Formula, Space group, System, Method, Remark, Energy relative to the rock-salt phase [meV/atom]
HfC (hafnium carbide), P-6m2, -, DFT (LDA), doubtful: it includes the strain energy of another functional's geometry, 789.6
NbN (niobium nitride), P63mc, -, DFT-r2SCAN, doubtful, 200.8
B1 CdSe, -, Pnma symmetry before optimization, LDA (VWN), doubtful: it includes the strain energy of another functional's geometry, 0.14
GeSe, P63mc, -, PW91, doubtful: it includes the strain energy of another functional's geometry, 112.8
CaTe, F-43m, -, DFT-PBEsol, -, 315.6
zinc blende BaS, -, -, RPBE, doubtful: it includes the strain energy of another functional's geometry, 165.2
CdTe (cadmium telluride), I4/mmm, -, DFT-r2SCAN, -, 2.32
h-MgO, P63/mmc, -, DFT-PBE, -, 35.78